Simulation summary

When molybdenum thermal ALD on the Mo(321) surface by alternating MoCl4 and B2H6 pulses (doses: 10 Pa for 2 s then 100 Pa for 10 s, with 5 s purges) is calculated with a mean-field microkinetic model on rev-vdW-DF2 (worse than guessing on published processes) (remark: this model missed its lab check; every site acts as a step edge in the model; saturation is unsure, as dense layers rebuild the surface; no growth of Mo, with solid MoB favoured; that may be false, as this functional puts deposition too far uphill), the net Mo gain per ALD cycle at a substrate temperature of 100 °C is 0.00 atoms/nm².